According to r²SCAN+rVV10, the band of the O-H stretch of weakly hydrogen-bonded OH bonded to Si (one mode per cell) at the reacting site after the step Si-O-H* + HfCl4 → Si-O-HfCl3* + HCl (earlier: SiCl4 binds at O-H and loses Cl as HCl, then H2O replaces the grafted group's Cl with OH, releasing HCl (three times)) on OH-terminated α-cristobalite SiO2(101) with 4.9 single Si-OH groups per nm² (1.6 nm² supercell) (remark: such values missed their lab check in r2SCAN+rVV10; the product may have lower forms; rough for a hydrogen-bonded group) has a Morse-corrected vibrational frequency of 3391 1/cm.